First-principles data

[harmonic transition-state theory on optB88-vdW//rev-vdW-DF2] C₆H₆(ad) → cyclo-CCHCHCHCHCH(ad) + H(ad) on ruthenium (101̄5) (remark: the same calculation in rev-vdW-DF2 missed its lab check on barriers): base-10 logarithm of the forward reaction rate constant in s⁻¹ at 200 °C = 8.1, base-10 logarithm of the forward reaction rate constant in s⁻¹ at 300 °C = 8.9, base-10 logarithm of the forward reaction rate constant in s⁻¹ at 400 °C = 9.4, log10 of the site-normalized backward rate constant in s⁻¹ at unit coverages, 300 °C = 6.8, log10 of the reactive sticking coefficient at 300 °C = 0.0
[r2SCAN meta-GGA] an extra Ru atom in amorphous SiBCN with 8% H, charge +1, mean over cells' lowest sites (remark: the glass is a bond-switching model; the guest binds to a flaw of the glass in some cells; charge or spin leaves the guest in some cells): Bader charge of Ru = 0.26 e, spin moment of the whole cell (N↑ − N↓) = 1 μB